Computed values

We ran vdW-DF-cx on the (101) face of Al₂ZnTi₃ in P4/mmm, tetragonal (10.8 Å thick) (remark: doubtful: it includes the strain energy of another functional's geometry) and found that its surface energy is 2.3 J/m². When the (112̄0) face of AuBa₂P in R3m, rhombohedral (4.6 Å thick) is calculated with SevenNet-0 (machine-learned potential), the surface energy is 0.5 J/m². When the (100) face of Al₂CaTe₄ in P4/nbm, tetragonal (8.0 Å thick) is calculated with HSE03 (remark: doubtful: it includes the strain energy of another functional's geometry), the surface energy is 0.1 J/m². When the (101̄0) face of Bi₂Sn₃PdSr₃ in P6̄2m, hexagonal (7.1 Å thick) is calculated with HSE06 (remark: doubtful: it includes the strain energy of another functional's geometry), the surface energy is 0.4 J/m².